LuPt2Si2 (I4/mmm), on the lattice of LuCr2Si2 by BLYP → mean density of states in a window of roughly ±0.2 eV centred on E_F 0.384 states/eV per atom